Calculated properties

wurtzite GaN (P63mc), Li on Ga's site next to Mn on Ga's site, charge -2, Cs symmetry, local vibrational mode: the 4th highest of 8, mostly of atoms other than the defect's Li, in a phonon gap | r2SCAN | fraction of the mode's kinetic energy on one N atom 2.03 Å from the defect Li atom: 0.39 | fractional contribution to the mode's kinetic energy from the larger contributor of 2 nitrogen atoms 2.01 Å from the defect's lithium: 0.16 | fraction of the mode's kinetic energy on an N atom 2.01 Å from the defect's Li (smaller fraction of 2 such atoms): 0.13 | mode kinetic energy fraction on the defect Li: 0.07
bare Pd(111), Si atom (in Cl3Si; bonded to 3 Cl, and to 3 Pd of the surface) of reacted SiCl4 (split into Cl3Si (on Pd) and Cl (on Pd)), coverage 0.95 per nm² | PBEsol ΔSCF on r2SCAN+rVV10 geometries (remark: not checked against measurements; other products may be lower) | work-function-corrected Si 2p3/2 binding energy shift vs. Si with 4 bonded Cl neighbours in SiCl4 vapour (Φ of the adsorbate-free surface added): -3.54 eV
otherwise H-covered Si(001)-2×1, reaction SbCl3(g) → SbCl2* + Cl* (dissociative adsorption) at neighbouring atoms of two dimers in one row (bare Si and bare Si), 2.36 nm² cell | RPBE//r2SCAN+rVV10 (remark: not checked against measurements) | ΔE_rxn from the separated reactants to the product: -1.82 eV
indium zinc oxide (amorphous, 1 In per 2 Zn), Zn atom (bonded to 5 O; to 4 O without the defect; 3.31 Å from the defect) at interstitial H (charge +1; as a hydroxyl; nearest metals Zn at 2.4 Å, Zn at 2.4 Å, Zn at 2.5 Å, Zn at 2.6 Å and In at 2.6 Å) | LAK on r2SCAN geometries (remark: such values missed their lab check; a learned potential made the glass) | ⁶⁷Zn quadrupolar coupling constant C_Q: -21.7 MHz
clean AlSb(110) surface, neutral Ge atom on Al's site, 1.61 nm² cell | r2SCAN+rVV10 | mean bond distance from Ge in the top atomic layer to neighbouring host atoms: 2.66 Å | ⟨d(Ge–host)⟩ for Ge in atomic layer 2: 2.71 Å | average bond length between Ge in the third atomic layer and its host neighbors: 2.70 Å | fourth-layer mean Ge–host bond length: 2.73 Å | mean bond length ⟨d(Ge–host)⟩ for Ge at a site in the 6th atomic layer: 2.74 Å
h-boron nitride (P6_3/mmc), silicon-oxygen pair (Si_B–O_N), at the measured lattice, charge -2, C1 symmetry, atom: the defect's O, with 2 B as neighbours | r2SCAN | highest local vibrational mode (LVM) frequency with only this atom allowed to move: 878 cm⁻¹ | second-highest vibrational wavenumber from the single-atom partial Hessian (all other atoms frozen): 434 cm⁻¹ | lowest principal Einstein frequency of the atom with the rest of the lattice held fixed: 345 cm⁻¹
H-covered InN(0001) surface with (2×2) periodicity and N adatoms, reaction Zn(C2H5)2(g) + H* → ZnC2H5* + C2H6(g) (exchange with a surface group; the molecule's C atom bonds to the surface group's H atom, and the rest of the molecule stays on the surface) at a surface N adatom, 1.30 nm² cell | r2SCAN+rVV10 (remark: not checked against measurements) | adsorption energy prior to reaction, negative for binding: -0.97 eV | reaction energy ΔE, separated reactants → separated products: -0.98 eV | energy of the adsorbed products relative to the separated reactants, before desorption: -1.34 eV | desorption energy E_des (gaseous product): 0.35 eV
In-Ga-Zn oxide (amorphous, 1:2:1 metal atomic ratio), Zn atom (bonded to 4 O; 3.48 Å from the defect) at interstitial H (charge -1; as H on metal; nearest metals Zn at 1.6 Å, Zn at 1.8 Å, Zn at 2.9 Å, In at 3.3 Å and Ga at 3.5 Å) | LAK on r2SCAN geometries (remark: such values missed their lab check; a learned potential made the glass; usually not the lowest form at this charge; includes a lasting rearrangement of the glass) | ⁶⁷Zn quadrupolar coupling constant C_Q: 21.8 MHz
crystalline InGaZnO4 (R3m) at a substitutional Ce doping level of 1.4×10²¹/cm³ (In-site fraction 11.1%), crystal with Ga and Zn in separate layers, periodic array of neutral dopants, at the undoped r2SCAN lattice, no spin-orbit coupling | HSE06 on r2SCAN geometries (remark: not checked against measurements) | relative conduction band velocity at EF assuming one electron per dopant (doped over undoped, with the dopant-array band-folding correction): 1 | unfolded conduction-band spectral weight at the Fermi level expected for one electron per dopant: 95 % | Ce contribution to the conduction band at the energy reached by filling it with one electron per dopant: 0.5 % | contribution of the replaced host atom to the conduction band before doping, at the Fermi level for one electron per dopant: 2.9 %
rutile germanium oxide, ruthenium on the germanium site, charge 0, spin 1, about D2h symmetry, nucleus: O with 3 Ge at 1.87 to 1.92 Å, 3.46 Å from the atom with the most spin, mean of 4 alike | HSE06 | principal component of A(¹⁷O) with the smallest absolute value: -0.82 MHz | oxygen-17 hyperfine interaction tensor eigenvalue with the middle absolute value: -1.19 MHz | largest-magnitude principal value of the ¹⁷O hyperfine tensor: -2.00 MHz | core-polarisation term of the isotropic ¹⁷O HFCC: 0.09 MHz
zircon (ZrSiO4), vacancy-phosphorus pair (Vac_Zr–P_Si), charge -1, atom: Zr with 7 O at 2.08 to 2.22 Å, 3.5 Å from the defect | HSE06 ΔSCF on r2SCAN geometries (remark: such values missed their lab check, which had only other elements) | binding-energy shift of the Zr 3d photoemission peak from its position in the defect-free material: -0.03 eV
a perfect crystal of fcc Cu, pulled normal to (410) at 0 K with the lateral lattice held and no shear, in its smallest cell, which allows no slip, tension positive | PBEsol | normal stress at 0% strain: 0.0 GPa | normal stress at 3% strain: 5.8 GPa | normal stress at 6% strain: 10.6 GPa | normal stress at 9% strain: 14.6 GPa | normal stress at 12% strain: 17.8 GPa | normal stress at 15% strain: 20.4 GPa
the aqueous cleavage of the Al-P bond of AlCl2(H2O)-PH2 (a cluster model of AlP) by acid hydrolysis with H3O⁺, 3 further explicit waters, etchant at 1 mol/L, hydrolysis | PBE0-D3(BJ)/SMD//B3LYP-D4 (remark: this method missed its lab check; includes the metal's uptake of water; the metal may hold too few waters) | ΔG(separated reactants → reactant complex) at 25 °C: 10.4 kJ/mol | ΔG‡ of the first step (H transfer) measured from the separated reactants at 25 °C: 27.1 kJ/mol | G_INT − ΣG(isolated reactants) at 25 °C for the intact-bond intermediate with nothing new on the metal apart from water: -59.6 kJ/mol | ΔG of the product complex vs. separated reactants (25 °C): -74.6 kJ/mol
interstitial Nb inside the layer in free-standing monolayer 2H-WSe2 | HSE06 (remark: the same atoms are lower as another defect; not checked against measurements) | E_form (neutral, bcc Nb reference): 4.57 eV
*MoO2F2 → *MoO2F + *F on Mo(110) predosed with boron to 23.2 atoms nm⁻², 1.12 nm² cell | harmonic transition-state theory on rev-vdW-DF2 (remark: this method missed its lab check on clean surfaces' barriers; the barrier may be far too high, as the path may not begin at the reactant's lowest pose; the barrier may be far too high, as the top wasn't joined to the reactant; no saddle, as the path falls straight to the products; may be too fast, as any rise to the separated fragments isn't counted) | log10 of the reaction probability per gas-surface collision at 300 °C: 0.0
distorted cubic TaN(100) without adsorbates, Si atom (bonded to 3 H and N, and to N of the surface) of intact adsorbed SiH3(NiPr2), coverage 0.65 per nm² | PBEsol ΔSCF on r2SCAN+rVV10 geometries (remark: not checked against measurements; the thin slab distorts; the surface is metastable, as it has a lower form; the slab is probably too thin, so it may be 0.4 eV off; at best metastable, as a reacted form is lower) | Si 2p3/2 CLS (reference: Si bonded to 3 H and N in SiH3(NiPr2) gas, WF of the adsorbate-free surface added): -1.30 eV
MoOCl4* → MoCl4* + O* over Si-terminated Mo3Si(110) in the presence of 5.9 CH3 per nm², 1.35 nm² cell | rev-vdW-DF2 (remark: this method missed its lab check on clean surfaces' barriers; the layer rearranges into a higher form than its reference, and a lower one may exist) | forward activation barrier from the adsorbed reactant: 0.66 eV | Ea,app (from the gas-phase reactant): -1.68 eV | coverage-induced shift of the transition-state energy from its clean-surface value, both relative to the gas phase: 1.33 eV
corundum (aluminium oxide), gallium-carbon pair (Ga_Al–C_O), charge 0, spin 1, about C1 symmetry, nucleus: O with 4 Al at 1.85 to 2.05 Å, 2.59 Å from the atom with the most spin | r2SCAN on HSE06 geometries | quadrupolar coupling constant χ of oxygen-17: 2.21 MHz | spin density integrated over the atom's Voronoi cell: 0.053 electrons
oxygen interstitial close to the amorphous Al2O3/amorphous SiO2 interface, 2.7 Å into the amorphous Al2O3 from interface 1, bonded to 1 Al + 1 Si at charge 0, bonded to 3 Al at charge -2 | r2SCAN (remark: one site in one model; one charge is only metastable; includes a wider rearrangement of the stack; not converged with the cell's size; its depth differs with its charge; the same calculation in HSE06 missed its lab check) | Fermi level above the amorphous Al2O3 VBM at which charge states -1 and -2 have equal formation energy: -0.29 eV
reaction Ru(acac)3* → Ru(acac)2* + acac* on Al/Ru-terminated RuAl(110), acac: acetylacetonate | harmonic transition-state theory on r2SCAN+rVV10//rev-vdW-DF2 (remark: the same calculation in rev-vdW-DF2 missed its lab check on barriers; the slab's lower magnetic state isn't used) | lg(k_fwd/s⁻¹) at 200 °C: 8.3 | lg(k_fwd/s⁻¹) at 300 °C: 9.1 | lg(k_fwd/s⁻¹) at 400 °C: 9.6 | log10 kb (s⁻¹ per site, unit coverages) at 300 °C: 0.1 | log10 of the reaction probability per gas-surface collision at 300 °C: 0.0
In-Ga-Zn oxide (amorphous, 3:1:1 metal atomic ratio), O atom (bonded to 3 In and 1 Zn at 2.11 to 2.18 Å), defect-free, quenched sample 8 | HSE06 on r2SCAN geometries (remark: such values missed their lab check; a learned potential made the glass) | C_Q (e²qQ/h) of ¹⁷O: 1.63 MHz
interstitial O near the interface of amorphous HfO2 on amorphous In2O3, 2.3 Å into the amorphous In2O3 from interface 2, bonded to 1 In + 1 O at charge +2, bonded to 3 In at charge -2 | HSE06 (remark: one site in one model) | net spin moment of the cell at charge +1: 1 μB | shortest interatomic distance from the O atom to a bonded neighbor, O, charge state +1: 1.300 Å | Q(O) from IAO analysis, charge state +1: -0.21 e | largest local magnetic moment by Hirshfeld analysis, on O, charge state +1: 0.48 μB
In-Ga-Zn oxide (amorphous, 2:1:2 metal atomic ratio), In atom (bonded to 5 O at 2.09 to 2.25 Å), defect-free, quenched sample 6 | r2SCAN (remark: such values missed their lab check, which had only other elements; a learned potential made the glass) | QCC C_Q for In-115: 159 MHz | quadrupolar asymmetry: 0.85
gaseous TiCl2(NH3), name: amminedichlorotitanium | G0W0@ωB97X-D3(BJ)//ωB97X-D3(BJ) (remark: not checked against measurements) | binding energy of the occupied level numbered 1 from the HOMO, degenerate sets counted once: 7.1 eV | binding energy of the occupied level numbered 2 from the HOMO, degenerate sets counted once: 7.6 eV | binding energy of the occupied level numbered 3 from the HOMO, degenerate sets counted once: 11.1 eV | binding energy of the occupied level numbered 4 from the HOMO, degenerate sets counted once: 11.5 eV | binding energy of the occupied level numbered 5 from the HOMO, degenerate sets counted once: 12.3 eV | binding energy of the occupied level numbered 6 from the HOMO, degenerate sets counted once: 12.4 eV